Computed values

| Crystal | Symmetry | Method | Result | measured |
|---|---|---|---|---|
| Al2Cu | P4/mmm | PBE | lattice constant a 4.125 Å; lattice constant c 2.883 Å; density 3.978 g/cm³; mean distance to the nearest neighbour 2.516 Å | Al2Cu (I4/mcm): density = 4.35 g/cm³ |
| WNb3 | P2/m | PBE | theoretical band gap 0.00 eV | - |